Computed values

crystal  symmetry  case  theory  remark  result
Ga<sub>4</sub>Al<sub>3</sub>As<sub>7</sub>  R3  at p = 2 GPa  vdW-DF-C09  doubtful: the result may owe much to the strain of another method's geometry  calculated smallest direct gap 1.328 eV
MnMoSe3Te  Pm  -  rev-vdW-DF2  -  net magnetic moment 0.17 μB per atom
ZnNbF6  Fm-3m  -0.5% biaxial strain in the (001) plane  r2SCAN meta-GGA  -  volume 15.8 Å³ per atom
Y<sub>4</sub>Pt<sub>4</sub>Ga  C2/m  -  HSE03  -  density of states within about 0.2 eV of the Fermi level 0.494 states/eV per atom
Rb2AgCoCl6  P-3m1  -  r2SCAN meta-GGA  -  mean electron effective mass 1.95 electron masses
NaLi<sub>2</sub>CrF<sub>6</sub>  R-3  in the NaLi<sub>2</sub>MoF<sub>6</sub> lattice  WC  -  net magnetic moment 0.30 μB per atom
KGaSiS4  C2  -  SevenNet-l3i5 (machine-learned potential)  -  transverse speed of sound in a polycrystal 1.869 km/s; elastic Debye temperature 208.9 K
Ag<sub>2</sub>SnSe<sub>3</sub>  Cmc2<sub>1</sub>  -1.5% equibiaxial strain in (001)  DFT (PBEsol)  -  energy relative to the unstrained cell 2.767 meV/atom; mean in-plane stress, positive in tension -1.062 GPa